DFT results

[ωB97X-D3(BJ)] gas-phase protonolysis TS for Nb(CH3O)2Cl3 + CH3OH → Nb(CH3O)3Cl2 + HCl, S = 0 pathway: bond-forming H···Cl distance = 1.39 Å, MBO(H···Cl) for the bond being formed = 0.73
[ωB97X-D3(BJ)] the reactant complex of the gas-phase protolysis Rh(CH3O)Cl2 + CH3OH → Rh(CH3O)2Cl + HCl, singlet: distance between the H and Cl atoms that become bonded in the reaction = 3.58 Å, Mayer bond order for the hydrogen–chlorine bond established in the course of the reaction = 0.00
[ωB97X-D3(BJ)] first-order saddle point along the gas-phase silylation pathway from Ti(CH3)Cl3 + SiHCl3 to Ti(SiCl3)(CH3)Cl2 + HCl, S = 0 pathway: bond-forming H···Cl distance = 1.44 Å, MBO(H···Cl) for the bond being formed = 0.54
[ωB97X-D3(BJ)] transition state of the gas-phase protolysis Mo((CH3)3CN)2Cl2 + N2H4 → Mo((CH3)3CN)2(NH2NH)Cl + HCl, step 1 of the 2-step singlet mechanism: distance between the H and Cl atoms that become bonded in the reaction = 1.91 Å, Mayer bond order for the hydrogen–chlorine bond established in the course of the reaction = 0.30